Simulation summary

scalar-relativistic Hartree-Fock gives a free pair of neutral phosphorus and lead atoms (lowest state found, E(AB) − E(A) − E(B)) (remark: not checked against measurements) an energy relative to the separated atoms at R = 0.3 Å of 7304.8 eV, an energy relative to the separated atoms at R = 0.35 Å of 4942.3 eV, an energy relative to the separated atoms at R = 0.4 Å of 3453.8 eV, an energy relative to the separated atoms at R = 0.45 Å of 2465.1 eV, an energy relative to the separated atoms at R = 0.5 Å of 1799.2 eV and an energy relative to the separated atoms at R = 0.6 Å of 1025.4 eV. r2SCAN+rVV10 gives a C atom (bonded to 2 H, C and Ga; one of 3 alike) of intact adsorbed GaEt3 on 0.25 ML O(hcp)/Ru(0001)-(2×2) (adsorbed at a surface density of 0.99 × 10¹⁴ per cm²) (remark: at best metastable, as a reacted form is lower) a d_C-H of 1.10 Å, a C–C bond length of 1.52 Å, a d_C-Ga of 2.00 Å and a vertical distance above the highest heavy atom of the adsorbate-free surface of 2.3 Å. r2SCAN-D4/SMD//B3LYP-D4 with 12 explicit outer waters gives the binding of H2O2 to [ReO2(O2)(OH)(H2O)] in water to give [ReO3(HO2)(H2O2)(H2O)] (ligand, in any protonation state: peroxide) (remark: not checked against measurements, and ωB97M-V/SMD's mean absolute error on binding constants is 1.8 log units; a species may have a lower form; a species often fell apart among outer waters) a logarithm of the equilibrium constant (log_10 K) at 25 °C of 1.5. DFT-HSE06 predicts that H_{i}-Sn_{Ga} in InGaZnO4 (P2/m, no. 10) (cation-ordered structure, total magnetic moment 1 μB for q = +1 and 0 μB for q = 0, metastable configuration at q = 0) (remark: one charge is never the lowest (negative U); the pair isn't bound at some charges; one vibration describes it poorly; such values missed their lab check) has a S (q = +1, from the q = 0 geometry) of 49, an effective phonon energy at charge +1, +1/0 configuration coordinate of 27 meV, an effective phonon energy at charge 0, +1/0 configuration coordinate of 27 meV and a spectral width of the emission at T = 0 K (h⁺ capture, initial q = 0) of 0.42 eV. transition-state theory on r2SCAN+rVV10 gives the reaction C4H10N* + H* → BuNH2 at a full inhibitor layer of butylamine (bound by BuNH2 + OH* → C4H10N* + H2O; 4.2 per nm²) on OH-terminated amorphous HfO2 (6.7 OH nm⁻²) (surface cell area 1.19 nm²) (remark: this method missed its lab check on layers' densities and losses; one patch of a glass that a learned potential made) an Arrhenius Ea of the forward reaction at 250 °C of 0.62 eV, a log10 of the forward Arrhenius prefactor in s⁻¹ at 250 °C of 12.6, a log10 k_fwd (k_fwd in s⁻¹) at 250 °C of 6.6, a log10 kr (reverse reaction, kr in s⁻¹) at 250 °C of 8.8, an Arrhenius desorption energy E_des of the gaseous product, T = 250 °C of 0.80 eV and a log₁₀ of the Arrhenius prefactor for desorption of the gaseous reaction product, in s⁻¹, at 250 °C of 18.0. DLPNO-CCSD(T)/CBS//B3LYP-D4 plus ωB97M-V/SMD solvation gives the aqueous reaction with reactants HF and Si(GeH3)4 and products SiF(GeH3)3 and GeH4 (solutes in molecular (undissociated) form, 1 M in pure water, implicit solvation only) (remark: checked against only a few measurements; the continuum hydrates HF too weakly) a free-energy change ΔG from reactants to products at 25 °C of -64.9 kJ mol⁻¹. DFT-HSE06 predicts that Sn_{Si} in β-Si3N4 (charge -1, spin 1/2, about Cs symmetry, nucleus: Si with 4 N at 1.68 to 1.76 Å, 3.07 Å from the atom with the most spin, mean of 2 alike) (remark: this charge is never the stable one; the isotropic part lacks core polarization) has a smallest-magnitude principal value of the ²⁹Si hyperfine tensor of 6.39 MHz, a ²⁹Si principal hyperfine coupling constant (intermediate in magnitude) of 7.49 MHz and a ²⁹Si principal hyperfine coupling constant of largest magnitude of 8.10 MHz. DFT (LDA) gives polar orthorhombic (Pca21) Hf0.5Zr0.5O2 with Ca on 6.25% of the cation sites and Nb on 12.5% of the cation sites (no applied stress, random alloy modelled by one Hf13Zr13Nb4Ca2O64 SQS, single-domain, axis convention: 1 the longest axis, 3 parallel to P on the fluorite-referenced branch) (remark: not checked against measurements) a piezoelectric strain constant d33 of -3.6 pm/V, a piezoelectric strain constant d31 of -1.4 pm/V, a piezoelectric strain constant d32 of -2.5 pm/V, a piezoelectric strain constant d15 of -1.1 pm/V, a piezoelectric strain constant d24 of 10.6 pm/V and an effective piezoelectric coefficient d33,f of a clamped film along c of -5.02 pm/V.